DFT results

At the HSE06 level, Na3ScI6 in P-31c shows a theoretical electronic band gap of 3.61 eV. At the HSE06 level, H2O in Cmc21 shows a ΔEf of -1.07 eV per atom. Experiment gives H2O (ice I (hexagonal), P63/mmc) a formation enthalpy of -292.72 kJ/mol (273 K).